First-principles data

crystal	space group	case	method	remark	result	lab value
SnGeSi (010) surface	Cm, monoclinic	4.2 Å film, hydrogen-capped	GGA-PBEsol	-	distance between the film's outermost nuclei other than H 2.504 Å; shortest distance between two atoms other than H 2.341 Å	-
TaNbTc2	Fm-3m	-	r²SCAN	doubtful: it includes the strain energy of another functional's geometry	formation energy -0.47 eV per atom	-
AgSnTeSe (11-20) surface	R3m, rhombohedral	6.3 Å film	WC	-	work function 4.63 eV	-
Hf5ZrN6	C2/m	O substituting for N (site 2 of 2), 16.7% O	MS2	-	density of states within about 0.4 eV of the Fermi level 0.326 states/eV per atom	-
Sn4HfGe3N8	Pm, monoclinic	-	optB88-vdW	-	formation energy -0.24 eV per atom	-
ordered In0.5Al1.5O3	R3, rhombohedral	neutral aluminum vacancy (site 1 of 3), 40-atom cell	WC	-	net spin moment of the cell 3 μB; largest spin moment on one atom 0.374 μB	-
Ga2S2Te	I41md, tetragonal	cadmium incorporated on the gallium sublattice, 1 in 12	GGA-PBEsol	-	lattice constant a 7.095 Å; lattice constant c 10.28 Å; mean distance from the doped site to its 4 nearest neighbours 2.593 Å; change in volume per atom 1.436 %	-
GST (100) surface	P-1, triclinic	10.2 Å film	GGA-PBE	-	electron affinity 4.26 eV	-
WMo2	Fmmm, orthorhombic	-	WC	-	density of states within about 0.2 eV of the Fermi level 0.587 states/eV per atom; mean Fermi velocity 7.261 10⁵ m/s	-
WTiC2	P-6m2, hexagonal	neutral titanium self-interstitial, 32-atom cell	GGA-PBE	-	density of states within about 0.4 eV of the Fermi level 0.375 states/eV per atom	-
t-zirconia (100) surface	-	7.2 Å film	PBE0@PBE	-	theoretical smallest direct gap 6.236 eV	ZrO2 (tetragonal, P42/nmc): smallest direct gap = 5.87 eV (film, nanostructure, 5 nm layers in Al2O3 nanolaminate, Al2O3 absorption subtracted, optical transmission and reflection)
HfW (100) surface	Cmmm, orthorhombic	10.0 Å film	MACE-MPA-0 (machine-learned potential)	-	surface energy 2.09 J/m²	-
YScSiO5	C2, monoclinic	neutral oxygen vacancy (site 2 of 10), 32-atom cell	r²SCAN+rVV10	-	theoretical widest gap near the Fermi level 3.548 eV; theoretical gap between filled and empty levels 1.429 eV	-
ordered Mg0.25Zn0.75S (100) surface	Pmn21, orthorhombic	3.8 Å film	PBE+D3(BJ)	-	ionization energy 6.22 eV	-
Hg3Zn3Se5Te	P3m1, trigonal	neutral selenium on the mercury site (next to 4 Se), 36-atom cell, from the pure elements	PET-OMat-S+D3(BJ) (machine-learned potential)	-	formation energy 1.06 eV	-
Pt3Ag2	C2/m, monoclinic	-	GGA-PBEsol	-	density of states within about 0.4 eV of the Fermi level 0.882 states/eV per atom	-